Calculated properties

| formula | symmetry | case | functional | remark | result |
|---|---|---|---|---|---|
| the gas-phase dissociation GeCl4 → GeCl3 + Cl | - | - | ωB97M-V//ωB97X-D3(BJ) | not checked against measurements | bond dissociation energy at 0 K 3.77 eV |
| bare (100) face of TiN | - | reaction [C4H7O]* + Ru(EtCp)(dmpd) → dmpd* + [C4H7O]Ru(EtCp)* (Ru(EtCp)(dmpd) = (2,4-dimethylpentadienyl)(ethylcyclopentadienyl)ruthenium) at a full inhibitor layer of butanal (bound by butanal → C4H7O* + ½ H2; 5.6 per nm²), less one molecule per cell,, A = 1.78 nm² per cell | optB88-vdW//r²SCAN+rVV10 | not checked against measurements; a structure isn't fully relaxed; from a constrained structure, not a true saddle | transition-state energy (relative to the separated reactants) 3.93 eV; activation barrier (from the adsorbed state) 4.87 eV |
| tetragonal (P42/nmc) phase of ZrO2 with cation-site V on 12.5% of cation sites and anion-site N on 6.25% of anion sites | - | fully relaxed, single Zr28V4O60N4 SQS | r²SCAN+rVV10 | not checked against measurements; the tetragonal cell is distorted, and is tetragonal only on average | shortest edge of the pseudocubic cell 5.052 Å; middle edge of the pseudocubic cell 5.062 Å; longest edge of the pseudocubic cell 5.257 Å |
| gas-phase reaction MoHCl3(thf)2 → MoCl2(thf)2 + HCl | - | thf: tetrahydrofuran | PBE0-D3(BJ) | not checked against measurements; the products need a change of spin | activation enthalpy at 298 K (one step) 191.9 kJ/mol; activation entropy at 298 K and 1 bar (one step) 26 J/(mol K) |
| bare NiSi(010), in the setting Pnma, whose b is the shortest axis | - | surface Si atom (bonded to 4 Ni and Si, and to Al of the adsorbate; 0.1 Å above the adsorbate-free surface's top heavy atom) beside reacted AlH3(NMe3) (split into C3H11AlN (on Ni and Si) and H (on Si)), coverage 0.89 per nm² | r²SCAN ΔSCF on r²SCAN+rVV10 geometries | its lab check passed, but had no case like this; the thin slab distorts; the surface is metastable, as it has a lower form; other products may be lower | core-level Si 2p3/2 binding energy (from the Fermi level, calibrated to one measured line) 98.86 eV; core-level Si 2p3/2 binding-energy shift (relative to the substrate's own line) -0.71 eV; initial-state part of the Si 2p3/2 shift (relative to the substrate's own line) -0.62 eV; final-state (screening) part of the Si 2p3/2 shift (relative to the substrate's own line) -0.09 eV |
| gas-phase dissociation SiH2=NH⁻ → SiHNH⁻ + H | - | parent molecule: silanimine | ωB97M-V//ωB97X-D3(BJ) | not checked against measurements | dissociation energy at 0 K 2.07 eV |
| (2×2)-O/Ru(0001) (0.25 ML, hcp hollow) | - | C atom (in C3H7ClSi; bonded to 3 H and C) of reacted Si(nPr)Cl3 (split into C3H7ClSi (on O and Ru) and 2 × Cl (on Ru)), surface concentration Γ = 0.99 nm⁻² | RPBE ΔSCF on r²SCAN+rVV10 geometries | its lab check passed, but had no case like this; other products may be lower; the hole is probably overscreened in this small cell; a charge-transfer final state, so the main line may lie higher | core-level C 1s binding energy (from the Fermi level, calibrated to one measured line) 284.83 eV |
| Cu(100) (clean surface) | - | ordered monolayer of the carboxylic acid C9H18O2 (R-COOH → RCOO* + ½ H2, R = octyl), grafting density 5.26 molecules/nm², 2 per simulation cell | r²SCAN+rVV10 on rev-vdW-DF2 geometries | not checked against measurements | reaction energy per molecule (from the uncoated surface and the gas, negative if favourable) -1.80 eV; work function of the uncoated surface 4.66 eV |
| indium gallium zinc oxide | P2/m | vacant Zn site (Va_{Zn}), ordered-cation model, N↑ − N↓ equivalent to 0 μB at q = 0 and 1 μB at q = -1, q = 0 not in its lowest-energy configuration but a metastable one | HISS | one charge is never the lowest (negative U); may be a broken-symmetry spin state; the carrier changes its orbital on the way; from an extrapolated curve; such barriers missed their lab check, and real ones can be far lower | classical capture barrier from the configuration-coordinate curves (hole capture at charge -1) 0.00 eV |
| zinc-blende GaAs | F-43m | Be on Ga's site, charge -1 | r2SCAN | - | distance from Be to As (the 4 nearest As) 2.29 Å; stretching force constant between Be and As (the 4 nearest As) 3.8 eV/Å² |
| Ni-terminated δ-Ni2Si(100) with Al substituted for one Ni atom 4.4 Å below the surface | - | indexed with b < a < c | RPBE on rescaled rev-vdW-DF2 geometries | the same calculation in rev-vdW-DF2 missed its lab check on pure metals; the clean slab may be magnetic | substitution energy (Al taken from solid Al, Ni returned to ferromagnetic solid Ni) 0.60 eV |
| non-crystalline In2O3 | - | O atom (bonded to 3 In at 2.03 to 2.10 Å), quenched, defect-free, sample ID 2 | r2SCAN | such values missed their lab check; a learned potential made the glass | quadrupole coupling C_Q of ¹⁷O 6.00 MHz; field-gradient asymmetry η 0.27 |
| fluorinated α-Al2O3(0001) with 10.2 F/nm² | - | reaction Al* + 3 F* + HI(g) → Al vacancy + AlF2I(g) + HF(g) at a top Al atom (originally bonded to 3 F and 3 O), rebuilt surface, 1.37 nm² simulation cell | rev-vdW-DF2//r²SCAN+rVV10 | r2SCAN+rVV10 missed its lab check on which materials etch; the starting site has a lower form; the surface has many rebuilt forms, and lower ones may exist | overall reaction energy per atom removed 4.37 eV |
| gas-phase dissociation Ge2H6⁻ → GeH3⁻ + GeH3 | - | - | ωB97M-V//ωB97X-D3(BJ) | not checked against measurements; the ion is at best metastable | dissociation energy at 0 K 1.01 eV |
| Re(0001) with 1.0×10¹⁴ cm⁻² F adsorbed on the terrace | - | etch step *ReF3 + *F → ReF4(g) (the Re is an adatom, and takes F from the terrace), surface area of 1.05 nm² per cell | RPBE//r²SCAN+rVV10 | not checked against measurements; the open-shell product is less sure | reaction energy (to the separated products) 2.73 eV; desorption energy of the gaseous product 2.34 eV; desorption energy of the gaseous product (from its lowest adsorbed form found) 2.56 eV |
| unsupported 4-cation-layer HfO2 (100) slab cleaved from the monoclinic P21/c phase | - | before adsorption | r²SCAN+rVV10 | not checked against measurements | mean bond length of O bound to 2 cations (at the surface) 1.97 Å; mean Bader charge of O bound to 2 cations (at the surface) -1.22 e; mean bond length of O bound to 4 cations (at the surface) 2.22 Å; mean Bader charge of O bound to 4 cations (at the surface) -1.38 e |
| amorphous Ga-Zn mixed oxide with a molar Ga-to-Zn ratio of 1:5 | - | Zn atom (bonded to 4 O at 1.95 to 2.06 Å) (the higher in coupling of 2 such), quenched, defect-free, sample ID 2 | r2SCAN | such values missed their lab check; a learned potential made the glass | quadrupole coupling C_Q of ⁶⁷Zn 22.2 MHz; field-gradient asymmetry η 0.21 |
| the aqueous cleavage of the Si-H bond of SiH(GeH3)F-H (a cluster model of SiGe) by water | - | 3 further explicit waters, in pure water, associative path | ωB97M-V/C-PCM//B3LYP-D4 | this method missed its lab check; the change with temperature is unreliable | log10 of the Eyring rate per bond in s⁻¹ (80 °C, in pure water) -0.4; log10 of the Eyring rate per bond in s⁻¹ (160 °C, in pure water) 0.6 |
| aqueous cleavage of the Si-O bond of Si(OH)2(O⁻)-OSiH3 (a cluster model of SiO2 in an alkali) by water (helped by H3PO4) | - | explicit solvation by 3 further H2O, 1 mol dm⁻³ etchant, by an associative mechanism | PBE0-D3(BJ)/SMD//B3LYP-D4 | this method missed its lab check; the change with temperature is unreliable | log10 of the Eyring rate per bond in s⁻¹ (80 °C, 1 mol/L of etchant) 3.1; log10 of the Eyring rate per bond in s⁻¹ (160 °C, 1 mol/L of etchant) 4.9 |
| titanium disilicide | Fddd | one B atom captured by the Si monovacancy, B coordinated by 3 Si and 3 Ti, vacancy formation energy included, B from B2H6 releasing H2, removed Si referenced to elemental Si | r2SCAN | not checked against measurements | solution energy (without zero-point energy) 1.92 eV; solution energy (with zero-point energy) 1.56 eV |
| gas-phase electron-impact dissociative ionization ZnFI + e⁻ → F⁺ + ZnI + 2e⁻ | - | - | ωB97M-V//ωB97X-D3(BJ) | not checked against measurements | thermochemical threshold energy at 0 K 22.52 eV |
| interstitial Mo atom in amorphous SiOC with 9% C and no H | - | EF = Eg/2 above the VBM | PBEsol on r²SCAN geometries | not checked against measurements; the glass is a bond-switching model; no lower charge was tried | most stable charge state 0.00 e |
| amorphous 1:2:1 indium-gallium-zinc oxide | - | O atom (bonded to 2 In and 1 Ga; 2.73 Å from the defect) at interstitial H (charge -1; as H on metal; nearest metals In at 1.8 Å, In at 2.6 Å, In at 3.2 Å, In at 3.4 Å and Ga at 3.4 Å) | r2SCAN | such values missed their lab check; a learned potential made the glass; usually not the lowest form at this charge | quadrupole coupling C_Q of ¹⁷O 4.71 MHz; field-gradient asymmetry η 0.73 |
| SiO2 on the polar faces of GaN | - | N atom (bonded to 1 H at 1.01 Å and 3 Ga at 1.96 to 1.97 Å; bonded to the added H; 3.7 Å into the GaN from the interface at the Ga face (0001) of GaN) at interstitial H (charge +1; 4.7 Å into the GaN from the interface at the Ga face (0001) of GaN) in a stack | HSE06 ΔSCF | atoms' shifts narrowly missed their lab check; one small model of the interface | core-level N 1s binding-energy shift (relative to the mean line inside the GaN without the defect) 1.20 eV |